Calculated properties

We ran r2SCAN+U on MgNiSi2O6 [#15] (calculated at 300 K) and found that its κ_L along a in a single 100 nm grain is 6.4 W m-1 K-1, its b-axis lattice thermal conductivity of a single 100 nm grain is 5.7 W m-1 K-1 and its κ_L along c in a single 100 nm grain is 11 W m-1 K-1. When PdGeS [Pca21] (at 300 K) is calculated with r2SCAN, the κ_L along a in a single 100 nm grain is 8.4 W m-1 K-1, the b-axis lattice thermal conductivity of a single 100 nm grain is 6.7 W m-1 K-1 and the κ_L along c in a single 100 nm grain is 9.4 W m-1 K-1. When Y3CuGeS7 [P63] (at 600 K) is calculated with r2SCAN, the κ_L along a in a single 100 nm grain is 0.90 W m-1 K-1, the b-axis lattice thermal conductivity of a single 100 nm grain is 0.90 W m-1 K-1 and the κ_L along c in a single 100 nm grain is 1.1 W m-1 K-1. When Sc2Zr5O13 [#146] (calculated at 300 K) is calculated with r2SCAN, the κ_L along a in a single 100 nm grain is 1.7 W m-1 K-1, the b-axis lattice thermal conductivity of a single 100 nm grain is 1.7 W m-1 K-1 and the κ_L along c in a single 100 nm grain is 1.8 W m-1 K-1. When ZnIn2VO6 [#1] (calculated at 600 K) is calculated with r2SCAN+U, the κ_L along a in a single 100 nm grain is 2.4 W m-1 K-1, the b-axis lattice thermal conductivity of a single 100 nm grain is 2.4 W m-1 K-1 and the κ_L along c in a single 100 nm grain is 2.3 W m-1 K-1. We ran r2SCAN on BaC2O2N2 [R-3c] (at 600 K) and found that its κ_L along a in a single 100 nm grain is 0.94 W m-1 K-1, its b-axis lattice thermal conductivity of a single 100 nm grain is 0.94 W m-1 K-1 and its κ_L along c in a single 100 nm grain is 0.61 W m-1 K-1. When Ta2NiRuSn2 [#122] (calculated at 300 K) is calculated with r2SCAN, the κ_L along a in a single 100 nm grain is 6.8 W m-1 K-1, the b-axis lattice thermal conductivity of a single 100 nm grain is 6.8 W m-1 K-1 and the κ_L along c in a single 100 nm grain is 6.1 W m-1 K-1. When ordered Cd0.5Zn0.5Te0.5Se0.5 [#24] (calculated at 300 K) is calculated with r2SCAN+rVV10, the κ_L along a in a single 100 nm grain is 2.4 W m-1 K-1, the b-axis lattice thermal conductivity of a single 100 nm grain is 2.3 W m-1 K-1 and the κ_L along c in a single 100 nm grain is 1.8 W m-1 K-1. We ran r2SCAN on alpha-SrGe(PO4)2 (calculated at 300 K) and found that its κ_L along a in a single 100 nm grain is 1.7 W m-1 K-1, its b-axis lattice thermal conductivity of a single 100 nm grain is 3.7 W m-1 K-1 and its κ_L along c in a single 100 nm grain is 2.2 W m-1 K-1. When ZrSe2 [#166] (calculated at 600 K) is calculated with r2SCAN+rVV10, the κ_L along a in a single 100 nm grain is 3.5 W m-1 K-1, the b-axis lattice thermal conductivity of a single 100 nm grain is 3.5 W m-1 K-1 and the κ_L along c in a single 100 nm grain is 0.66 W m-1 K-1. We ran r2SCAN on Mg2RhIrO6 [R3] (at 600 K) and found that its κ_L along a in a single 100 nm grain is 3.5 W m-1 K-1, its b-axis lattice thermal conductivity of a single 100 nm grain is 3.5 W m-1 K-1 and its κ_L along c in a single 100 nm grain is 4.1 W m-1 K-1. We ran r2SCAN on clinopyroxene CaZnGe2O6 [C2/c] (at 600 K) and found that its κ_L along a in a single 100 nm grain is 1.9 W m-1 K-1, its b-axis lattice thermal conductivity of a single 100 nm grain is 1.7 W m-1 K-1 and its κ_L along c in a single 100 nm grain is 2.7 W m-1 K-1. When SrMn2Sb2 [P-3m1] (at 300 K) is calculated with r2SCAN+rVV10, the κ_L along a in a single 100 nm grain is 4.4 W m-1 K-1, the b-axis lattice thermal conductivity of a single 100 nm grain is 4.4 W m-1 K-1 and the κ_L along c in a single 100 nm grain is 3.9 W m-1 K-1. We ran r2SCAN+U on ScV(PO4)2 [C2/m] (at 300 K) and found that its κ_L along a in a single 100 nm grain is 6.2 W m-1 K-1, its b-axis lattice thermal conductivity of a single 100 nm grain is 10 W m-1 K-1 and its κ_L along c in a single 100 nm grain is 7.5 W m-1 K-1. We ran r2SCAN on monoclinic SmPO4 (calculated at 600 K) and found that its κ_L along a in a single 100 nm grain is 2.0 W m-1 K-1, its b-axis lattice thermal conductivity of a single 100 nm grain is 1.7 W m-1 K-1 and its κ_L along c in a single 100 nm grain is 1.9 W m-1 K-1. When Ca2MgBi2 [Cmc21] (at 300 K) is calculated with r2SCAN+rVV10, the κ_L along a in a single 100 nm grain is 1.1 W m-1 K-1, the b-axis lattice thermal conductivity of a single 100 nm grain is 0.72 W m-1 K-1 and the κ_L along c in a single 100 nm grain is 0.70 W m-1 K-1.